Computed values

According to ωB97M-V/SMD//B3LYP-D4, the Si-Si ring-bond scission of SiH2-SiH2 in cyclic SiH2(SiH2)5 by F⁻ in water (a-Si cluster model) (3 additional explicit water molecules, 1 M etchant, associative mechanism) (remark: this method missed its lab check; no saddle was found, so a constrained structure stands in for it) has an electronic energy of the second transition state relative to the separated reactants (Si-Si breaks) of 26.9 kJ/mol and an electronic energy of the third transition state relative to the separated reactants (Si-O forms) of 25.6 kJ/mol.